Within r2SCAN + T-matrix and Boltzmann transport, the point defect Pt_Al in alpha-alumina (q = -3, Pt displaced from the lattice site, without electron-phonon scattering, isotropic average) (remark: this method missed its lab check on dopants that give free carriers; the defect's scattering is probably a little low; may not be converged in the phonon mesh) is found to have a lattice thermal conductivity at 300 K (1e17 defects/cm³) of 39.4 W/(m K), a lattice thermal conductivity at 300 K (1e18 defects/cm³) of 38.8 W/(m K), a lattice thermal conductivity at 300 K (1e19 defects/cm³) of 34.3 W/(m K) and a lattice thermal conductivity at 300 K (1e20 defects/cm³) of 20.0 W/(m K). Within r2SCAN + T-matrix and Boltzmann transport, the point defect Mn_i in 3C-silicon carbide [F-43m, cubic] (charge state +1, free-carrier scattering neglected) (remark: this method missed its lab check on dopants that give free carriers; the defect's scattering is probably a little low; may not be converged in the phonon mesh) is found to have a lattice thermal conductivity at 300 K (1e17 defects/cm³) of 504 W/(m K), a lattice thermal conductivity at 300 K (1e18 defects/cm³) of 497 W/(m K), a lattice thermal conductivity at 300 K (1e19 defects/cm³) of 439 W/(m K), a lattice thermal conductivity at 300 K (1e20 defects/cm³) of 259 W/(m K) and a lattice thermal conductivity at 300 K (1e21 defects/cm³) of 104 W/(m K). Mn on Hf's site in monoclinic HfO2 [P21/c] (charge -2, 5 unpaired electrons, no free-carrier scattering, 1e20 defects/cm³, axes a < b < c) was studied in PBEsol (partly with r2SCAN force constants) + T-matrix and Boltzmann transport (remark: the same calculation in r2SCAN missed its lab check on dopants that give free carriers; the defect's scattering is probably a little low; leaves out scattering by the defect's spin or reorientation; the host's anharmonic force constants fit less well than usual), where its lattice thermal conductivity at 300 K (along a) equals 11.2 W/(m K), its lattice thermal conductivity at 300 K (along b) equals 12.8 W/(m K) and its lattice thermal conductivity at 300 K (perpendicular to a and b) equals 9.77 W/(m K). The point defect Ni_Ga in wurtzite gallium nitride [P63mc, hexagonal] (q = -1, 2 unpaired e⁻, directional avg., excl. free-carrier scattering) was studied in PBEsol (partly with r2SCAN force constants) + T-matrix and Boltzmann transport (remark: the same calculation in r2SCAN missed its lab check on dopants that give free carriers; the defect's scattering is probably a little low; leaves out scattering by the defect's spin or reorientation; from a small supercell, whose images affect the defect strongly; sensitive to a small gap between the defect's levels), where its lattice thermal conductivity at 300 K (1e17 defects/cm³) equals 224 W/(m K), its lattice thermal conductivity at 300 K (1e18 defects/cm³) equals 221 W/(m K), its lattice thermal conductivity at 300 K (1e19 defects/cm³) equals 194 W/(m K), its lattice thermal conductivity at 300 K (1e20 defects/cm³) equals 108 W/(m K) and its lattice thermal conductivity at 300 K (1e21 defects/cm³) equals 35.3 W/(m K).